Simulation summary

The band of the Si-O stretch of O bonded to Ru and Si (one mode per cell) at the reacting site before the step O-Ru(C5H5)* + HCOOH → O-Ru(O2CH)* + CpH (earlier: RuCp2 binds at O-H and loses Cp as CpH) on Q³ α-cristobalite SiO2(101) surface (4.9 SiOH nm⁻²) (1.6 nm² supercell) was studied in PBEsol (remark: not checked against measurements; rough, from few k-points), where its in-plane IR intensity per cell (x + y) equals 38 km/mol.